Calculations on SnCuPt4 (C2/m, monoclinic) with DFT-r2SCAN yield a modulus of rigidity of 41.2 GPa, an elastic modulus of 116 GPa, a Poisson's coefficient ν of 0.41, a ρ of 17.1 g/cc, a bulk modulus of 210 GPa and an A^U of 9.1.